Q: What does r2SCAN give for an O atom (bonded to 2 In and 1 Ga; 3.78 Å from the defect) at interstitial H (charge -1; as H on metal; nearest metals Ga at 1.6 Å, In at 2.7 Å, Ga at 2.7 Å, Ga at 2.9 Å and Zn at 2.9 Å) in amorphous InGaZnO4 with a low mass density of 5.24 g cm⁻³ (remark: not checked against measurements; a learned potential made the glass; usually not the lowest form at this charge; without the cell's charged background, about 0.2 eV higher per unit of positive charge; with the core hole its sign may differ)?
A: The initial-state O 1s binding energy relative to the average for oxygen in the defect-free film is 0.39 eV and the defect-induced initial-state shift in the O 1s binding energy of the same atom is -0.07 eV.